Simulation summary

| crystal | space group | case | functional | remark | result |
|---|---|---|---|---|---|
| a-Si3N4 slab terminated by NH2 (4.3 nm⁻²) and NH (4.3 nm⁻²) | - | reaction RuO4 → RuO4* (in which the surface's Si-N bond parts) at a full inhibitor layer of HCOOH (bound by HCOOH + NH2* → CHO2* + NH3; 4.3 per nm²), 1.16 nm² slab cell, gas phase at 10 Pa | transition-state theory on rev-vdW-DF2//r²SCAN+rVV10 | not checked against measurements; from a constrained structure, not a true saddle; its edge-sharing tetrahedra may be unusually reactive; one patch of a glass that a learned potential made; other bonds change too; the slab has a lower form; with estimated vibrations | log10 of the rate constant from the adsorbed state in s⁻¹ at 250 °C -23.9 |
| near-interfacial V_O in an amorphous Al2O3/InGaZnO4 bilayer, both layers amorphous | - | a-Al2O3 side, 4.2 Å from interface 2, site with 3 Al nearest neighbors | HSE06 | one site in one model; one charge is only metastable; not converged with the cell's size; this method missed its lab check; includes rebonding | vertical transition level relative to the a-InGaZnO4 valence band maximum, q = 0 → +1 1.05 eV; lattice relaxation energy following the vertical 0 → +1 transition 2.87 eV; ΔQ (+1/0) 12.1 amu^½ Å |
| tantalum-doped In2O3 (Ia-3) containing 9.5×10²⁰ cm⁻³ of substitutional Ta_In (3.12% of that sublattice) | - | periodically repeated neutral dopants, site with 6 O neighbors and point symmetry 2, r2SCAN lattice constants of the pristine host, no SOC | HSE06 on r²SCAN geometries | this method missed its lab check; another form is close in energy, and other methods may prefer it | ΔEBM (pristine host, rigid-band model, equal electron density) 1.735 eV; electron effective mass from the plasma frequency (undoped host, rigid bands, same n) 0.440 mₑ; rigid-band unscreened plasma energy of the pristine host at equal electron density 2.45 eV |
| alpha-GaN | - | substitutional Mn on the Ga site (Mn(Ga)), charge state -1, 5 unpaired electrons, free-carrier scattering neglected, directionally averaged | HSE06 (partly with r²SCAN force constants) + T-matrix and Boltzmann transport | the same calculation in r2SCAN missed its lab check on dopants that give free carriers; the defect's scattering is probably a little low; leaves out scattering by the defect's spin or reorientation | defect density required to reduce the lattice thermal conductivity by 10% at 300 K 2.9e+19 cm⁻³; defect density required to reduce the lattice thermal conductivity by 50% at 300 K 4e+20 cm⁻³ |
| TiTaN2 (titanium tantalum nitride) | #141 | Al diffusing by the vacancy mechanism, atomically ordered alloy, impurity substituting for nitrogen and paired with a vacant nitrogen site | optB86b-vdW on r²SCAN geometries | the same calculation in r2SCAN missed its lab check | activation energy of diffusion at a fixed vacancy concentration 1.03 eV |
| tetragonal (P42/nmc) ZrO2 with Al on 3.12% of the cation sites and F on 1.56% of the anion sites | - | stress-free, one quasi-random Zr31AlO63F cell | HSE06 on r²SCAN+rVV10 geometries | not checked against measurements | calculated bandgap energy (counting any defect levels) 5.72 eV |
| Ti-site-substituted SrTiO3 in the perovskite structure (1 C per 8 f.u.) | - | stress-free, space group P1, pseudocubic axes a ≤ b ≤ c, single domain at 0 K and fixed strain | LDA | the same calculation in r2SCAN+rVV10 missed its lab check; the cell is polar, so this may be a frozen ferroelectric's response; omits the quantum motion that keeps real SrTiO3 non-polar | mean zero-frequency dielectric permittivity ε(0) 92.6; static dielectric constant along a 77.1; b-axis static k value 103; c-axis static dielectric constant 98.0 |
| dissociation of adsorbed CH3O into adsorbed CH3 and O on Pt(111) | - | - | harmonic transition-state theory on rev-vdW-DF2 | this method missed its lab check on barriers | log10(kf/s⁻¹) at 200 °C -1.1; log10(kf/s⁻¹) at 300 °C 1.4; log10(kf/s⁻¹) at 400 °C 3.1; log10 of the reverse rate constant in s⁻¹ at 300 °C, per site at unit coverages -2.1 |
| La-substituted wurtzite Al0.83Sc0.17N (12.5% cation-site substitution) | - | zero stress, single Al34Sc8La6N48 SQS, monodomain state | HSE06 | not checked against measurements | e33 piezoelectric coefficient 2.08 C m⁻²; e31 piezoelectric coefficient -0.62 C m⁻²; e15 piezoelectric coefficient -0.45 C m⁻²; piezoelectric modulus e31,f of a laterally clamped film -1.63 C m⁻² |
| Ge vacancy close to the interface of a Si0.5Ge0.5 epilayer pseudomorphically strained to Si(001) | - | 7.8 Å into Si0.5Ge0.5 from interface 1, local environment 2 Ge + 2 Si | HSE06 | one site in one model | total spin magnetic moment (q = 0) 0.00 μ_B; shortest distance between Ge atoms on opposite sides of the vacancy, charge state 0 2.93 Å |
| reaction Ni(Me-amd)2* + H* → Ni(Me-amd)* + HMe-amd* on Ni/Si-terminated NiSi(111) | - | HMe-amd: N,N'-dimethylacetamidine, Me-amd: N,N'-dimethylacetamidinate | r²SCAN+rVV10//rev-vdW-DF2 | this method puts whole depositions too far uphill | reaction energy with each species adsorbed separately -0.96 eV |
| dysprosium-doped ZrO2, monoclinic P21/c polymorph, 12.5% cation-site substitution, 3.12% of O sites vacant as compensation | - | 0 GPa, Zr28Dy4O62 quasirandom supercell, single configuration | r2SCAN | - | ⟨ε^S⟩, static relative permittivity 19.9; lowest eigenvalue of the clamped static dielectric tensor 17.1; intermediate principal component of the static permittivity tensor (clamped) 20.4; highest principal static relative permittivity at constant strain 22.1 |